DFT results

the gas-phase reaction Si(OEt)4 → SiH(OEt)3 + MeCHO was studied in PBE0-D3(BJ) (remark: not checked against measurements), where its reaction enthalpy at 298 K equals 186.7 kJ/mol and its reaction entropy at 298 K and 1 bar equals 203 J/(mol K).

Within r2SCAN-D4//ωB97X-D3(BJ), MoO₂I₂ + SiCl₂ → MoO₂(SiCl₂I)I (insertion, gas phase) (remark: the same calculation in ωB97M-V missed its lab check on transition metals' reaction enthalpies; a species has a lower, rearranged form) is found to have a reaction enthalpy at 298 K of -107.7 kJ/mol.

Within ωB97M(2)//PBE0-D3(BJ), the gas-phase reaction SnH3(iBu) → SnH2 + isobutane (remark: not checked against measurements) is found to have a reaction enthalpy at 298 K of 57.1 kJ/mol.

Within ωB97M-V//PBE0-D3(BJ), the gas-phase reaction Al(C2H5)2(dmap) → Al(CH3N(CH3)CHCH(CH3)O)(C2H5) + C2H6 (dmap: 1-dimethylamino-2-propoxide) (remark: not checked against measurements) is found to have a reaction enthalpy at 298 K of 158.1 kJ/mol.

the gas-phase silylation Si(CH3)3(N(CH3)2) + SiH4 → CH3N(CH3)Si(CH3)2SiH3 + CH4 was studied in PBE0-D3(BJ)//ωB97X-D3(BJ) (remark: not checked against measurements), where its reaction enthalpy at 298 K equals -3.5 kJ/mol.

Within r2SCAN-D4//PBE0-D3(BJ), the gas-phase reaction In(vinyl)Cl2 → InHCl2 + C2H2 (remark: not checked against measurements) is found to have a reaction enthalpy at 298 K of 172.8 kJ/mol.

Within PW6B95-D3(BJ)//ωB97X-D3(BJ), SiH₂Cl₂ + SiCl₂ → SiH₂ClSiCl₃ (insertion, gas phase) is found to have a reaction enthalpy at 298 K of -133.5 kJ/mol.

the gas-phase reaction MoCpH(CO)3 + H2 → MoH2(CO)3 + CpH was studied in PBE0-D3(BJ) (remark: not checked against measurements), where its reaction enthalpy at 298 K equals 312.8 kJ/mol and its reaction entropy at 298 K and 1 bar equals 62 J/(mol K).

Within ωB97M(2)//PBE0-D3(BJ), the gas-phase reaction TaF4(NEt2) → TaF4(NHEt) + C2H4 (remark: not checked against measurements) is found to have a reaction enthalpy at 298 K of 79.5 kJ/mol.

Within r2SCAN-D4//ωB97X-D3(BJ), the bimolecular oxidative-addition reaction between CuI(g) and SiH₂Cl₂(g) producing Cu(SiH₂Cl)ClI(g) (remark: the same calculation in ωB97M-V missed its lab check on transition metals' reaction enthalpies; a species has a lower, rearranged form; a species is a high-lying triplet, not what would really form) is found to have a reaction enthalpy at 298 K of 129.3 kJ/mol.

the gas-phase reaction MoH2(EtCp)2 → Mo(EtCp)2 + H2 was studied in rev-vdW-DF2//PBE0-D3(BJ) (remark: not checked against measurements), where its reaction enthalpy at 298 K equals 133.7 kJ/mol.

the gas-phase reaction CH3CH2OH → CH2OH + CH3 was studied in ωB97M(2)//PBE0-D3(BJ) (remark: not checked against measurements), where its reaction enthalpy at 298 K equals 368.2 kJ/mol.

Within RPBE//PBE0-D3(BJ), the gas-phase reaction Al(CH2CHCH2)I2 → Al(CH2CHCH)I + HI (remark: not checked against measurements) is found to have a reaction enthalpy at 298 K of 198.4 kJ/mol.

Within optB88-vdW//PBE0-D3(BJ), the gas-phase reaction WO2Cl2 → WOCl2 + O (remark: not checked against measurements; a ground state's spin is unsure) is found to have a reaction enthalpy at 298 K of 732.3 kJ/mol.

Within CCSD(T)//ωB97X-D3(BJ), the gas-phase reaction Si(CH3)3(OCH3) + Si(OH)3(Si(OH)3) → Si(CH3)3(Si(OH)3) + Si(OH)3(OCH3) (second reactant: a molecular model of an oxygen vacancy, which is an Si-Si bond; surface modeled: silica) (remark: not checked against measurements) is found to have a reaction enthalpy at 298 K of -17.2 kJ/mol.

the gas-phase reaction GeMe3(NMe2) → GeHMe3 + MeN=CH2 was studied in PBE0-D3(BJ) (remark: not checked against measurements), where its reaction enthalpy at 298 K equals 112.1 kJ/mol and its reaction entropy at 298 K and 1 bar equals 162 J/(mol K).

Within CCSD(T)//PBE0-D3(BJ), the gas-phase reaction Li(OEt) → LiH + MeCHO (remark: not checked against measurements) is found to have a reaction enthalpy at 298 K of 209.4 kJ/mol.

Within CCSD(T)//ωB97X-D3(BJ), the homogeneous gas reaction in which MoOCl₄ and AlI₃ swap ligands to yield MoOCl₃I and AlClI₂ (remark: not checked against measurements) is found to have a reaction enthalpy at 298 K of -15.7 kJ/mol.

the gas-phase reaction Nb(NMe2)5 → NbH(NMe2)4 + MeN=CH2 was studied in ωB97M-V//PBE0-D3(BJ) (remark: not checked against measurements), where its reaction enthalpy at 298 K equals 151.2 kJ/mol, its Gibbs energy of reaction at 298 K and 1 bar equals 89 kJ/mol, its Gibbs energy of reaction at 500 K and 1 bar equals 48 kJ/mol and its Gibbs energy of reaction at 700 K and 1 bar equals 9 kJ/mol.

the gas-phase reaction SnEt4 + H2S → SnEt3(SH) + C2H6 was studied in ωB97M(2)//PBE0-D3(BJ) (remark: not checked against measurements), where its reaction enthalpy at 298 K equals -95.8 kJ/mol.

the gas-phase reaction Al(CH3)3 + SiF(OSiH3)3 → Al(CH3)2F + Si(CH3)(OSiH3)3 (second reactant: a molecular model of a fluoride; surface modeled: silica) was studied in CCSD(T)//ωB97X-D3(BJ) (remark: not checked against measurements), where its reaction enthalpy at 298 K equals -52.0 kJ/mol.

the gas-phase reaction SnMe(NMe2)3 + NH3 → Sn(NH2)(NMe2)3 + CH4 was studied in r2SCAN-D4//PBE0-D3(BJ) (remark: not checked against measurements), where its reaction enthalpy at 298 K equals -22.3 kJ/mol.

the gas-phase formation of WO(SiCl₃)Cl₃ and HCl from WOCl₄ and SiHCl₃ by silylation was studied in r2SCAN-D4//ωB97X-D3(BJ) (remark: not checked against measurements), where its reaction enthalpy at 298 K equals 82.5 kJ/mol.

Within PBE0-D3(BJ)//ωB97X-D3(BJ), the homogeneous gas reaction RuOF₄ + SiCl₃ → RuOF₃ + SiCl₃F (abstraction route) (remark: the same calculation in ωB97M-V missed its lab check on transition metals' reaction enthalpies) is found to have a reaction enthalpy at 298 K of -342.2 kJ/mol.